DFT (PBEsol) run on PtVNb6 (#139), neutral Nb-on-Pt antisite defect, 32-site supercell finished: density of electronic states g(E) within roughly 0.4 eV on either side of the Fermi level = 1.003 states/eV per atom
HSE06 hybrid DFT run on Au9CuIn2 (P4/mmm) finished: density of electronic states g(E) within roughly 0.4 eV on either side of the Fermi level = 0.265 states/eV per atom
HISS run on Sn4Ge11Si (#156), neutral vacant Ge site (site 1 of 11), 48-site supercell finished: density of electronic states g(E) within roughly 0.4 eV on either side of the Fermi level = 0.121 states/eV per atom
DFT (PBEsol) run on Sn5Ge3Si4 (#6) finished: density of electronic states g(E) within roughly 0.4 eV on either side of the Fermi level = 0.126 states/eV per atom
DFT (PBEsol) run on Sr2Pt3PdAl4 (P-4m2) finished: density of electronic states g(E) within roughly 0.4 eV on either side of the Fermi level = 0.508 states/eV per atom
rev-vdW-DF2 run on Ga3CuPd4Y2 (#115) finished: density of electronic states g(E) within roughly 0.4 eV on either side of the Fermi level = 0.542 states/eV per atom
r2SCAN+rVV10+SOC run on Zn5FeSc6 (#12) finished: density of electronic states g(E) within roughly 0.4 eV on either side of the Fermi level = 0.610 states/eV per atom
HSE06 hybrid DFT run on MnFe2Pt2Ni5 (C2/m), neutral Pt vacancy, 30-atom cell finished: density of electronic states g(E) within roughly 0.4 eV on either side of the Fermi level = 0.295 states/eV per atom, spin polarization near the Fermi level = -34.64 %, cell spin magnetic moment = 45.65 Bohr magnetons, highest spin moment of any atom = 3.954 Bohr magnetons
DFT (PBEsol) run on Sc4ZrCu (P4/mmm), neutral Sc-on-Cu antisite, 24-atom cell finished: density of electronic states g(E) within roughly 0.4 eV on either side of the Fermi level = 1.487 states/eV per atom
DFT (PBEsol) run on L12 MnNi3 (Pm-3m), Pt substituting for Ni, 1 in 24 finished: density of electronic states g(E) within roughly 0.4 eV on either side of the Fermi level = 1.134 states/eV per atom, spin polarization near the Fermi level = 16.83 %, cell spin magnetic moment = 36.92 Bohr magnetons, highest spin moment of any atom = 3.075 Bohr magnetons
r2SCAN meta-GGA run on W3V4 (#12) finished: density of electronic states g(E) within roughly 0.4 eV on either side of the Fermi level = 0.969 states/eV per atom
HSE06 hybrid DFT run on Ru3MoV2 (#123) finished: density of electronic states g(E) within roughly 0.4 eV on either side of the Fermi level = 0.789 states/eV per atom
DFT (PBEsol) run on Ag3CuPt8 (#115) (remark: doubtful) finished: density of electronic states g(E) within roughly 0.4 eV on either side of the Fermi level = 0.411 states/eV per atom
AM05 run on B2 FeSi, As dopant on a Si site, on 1 of 16 sublattice sites finished: density of electronic states g(E) within roughly 0.4 eV on either side of the Fermi level = 0.625 states/eV per atom
HSE06 hybrid DFT run on Nb4HfC3 (#194), N dopant on a C site (site 2 of 2), 5.56% N doping finished: density of electronic states g(E) within roughly 0.4 eV on either side of the Fermi level = 0.400 states/eV per atom
r2SCAN meta-GGA run on Mn3Cr2V4 (#164), neutral vacant vanadium site (next to 3 Cr, 7 Mn and 4 V), 36-site supercell finished: density of electronic states g(E) within roughly 0.4 eV on either side of the Fermi level = 0.672 states/eV per atom
DFT (PBEsol) run on ε-Ti2N (P42/mnm), Ta substituting for Ti, 1 in 16 finished: density of electronic states g(E) within roughly 0.4 eV on either side of the Fermi level = 0.490 states/eV per atom
DFT (PBEsol) run on ZrMn2CSi (#63), Fe dopant on a Mn site, on 1 of 12 sublattice sites finished: density of electronic states g(E) within roughly 0.4 eV on either side of the Fermi level = 0.709 states/eV per atom, spin polarization near the Fermi level = -6.13 %, cell spin magnetic moment = 10.17 Bohr magnetons, highest spin moment of any atom = 0.941 Bohr magnetons
HSE06 hybrid DFT run on CdPd5P (#123) finished: density of electronic states g(E) within roughly 0.4 eV on either side of the Fermi level = 0.261 states/eV per atom
rMS-RPBEl run on Mn2B (#140) finished: density of electronic states g(E) within roughly 0.4 eV on either side of the Fermi level = 0.943 states/eV per atom
HSE12s run on PdCuTe4 (P2/m) finished: density of electronic states g(E) within roughly 0.4 eV on either side of the Fermi level = 0.418 states/eV per atom
r2SCAN meta-GGA run on Ga3B15P16O2 (#143), distant pair finished: density of electronic states g(E) within roughly 0.4 eV on either side of the Fermi level = 0.094 states/eV per atom
r2SCAN meta-GGA run on cubic Laves phase Cr2Ta, Na dopant on a Cr site, on 1 of 16 sublattice sites finished: density of electronic states g(E) within roughly 0.4 eV on either side of the Fermi level = 0.730 states/eV per atom
HISS run on IrO2 (P42/mnm), Se substituting for Ir, 25% Se finished: density of electronic states g(E) within roughly 0.4 eV on either side of the Fermi level = 0.227 states/eV per atom
DFT (PBEsol) run on ZnAu4Sr2Ge3 (#115), neutral vacant Ge site (5-fold site), 30-site supercell finished: density of electronic states g(E) within roughly 0.4 eV on either side of the Fermi level = 0.410 states/eV per atom
HISS run on NbBaP2O8 (#12), Cl dopant on an O site (site 2 of 3), on 1 of 24 sublattice sites (remark: doubtful: the average over energy may be far from the value at the Fermi level itself, and can even change the other way) finished: density of electronic states g(E) within roughly 0.4 eV on either side of the Fermi level = 0.182 states/eV per atom
r2SCAN+SOC run on VTi3Ge4Si4 (#5), neutral H interstitial, 36-site supercell finished: density of electronic states g(E) within roughly 0.4 eV on either side of the Fermi level = 0.320 states/eV per atom
SG4 run on InScTe2 (#160), Sb dopant on a Te site (site 1 of 2), on 1 of 14 sublattice sites finished: density of electronic states g(E) within roughly 0.4 eV on either side of the Fermi level = 0.158 states/eV per atom
DFT (PBEsol) run on Ti2V2CrC5 (R3m), neutral C vacancy (next to 3 Cr and 3 Ti), 40-atom cell finished: density of electronic states g(E) within roughly 0.4 eV on either side of the Fermi level = 0.492 states/eV per atom, spin polarization near the Fermi level = 5.92 %, cell spin magnetic moment = 0.464 Bohr magnetons, highest spin moment of any atom = 0.794 Bohr magnetons
HSE06 hybrid DFT run on Ba2Pt3Ga (Pmm2), neutral Ba interstitial, 24-atom cell finished: density of electronic states g(E) within roughly 0.4 eV on either side of the Fermi level = 0.348 states/eV per atom
DFT (PBEsol) run on Al3NiCeSi (#8) (remark: doubtful: the average over energy may be far from the value at the Fermi level itself, and can even change the other way) finished: density of electronic states g(E) within roughly 0.4 eV on either side of the Fermi level = 1.266 states/eV per atom
DFT-LDA run on Pd2Pt12MoV (#139) finished: density of electronic states g(E) within roughly 0.4 eV on either side of the Fermi level = 1.087 states/eV per atom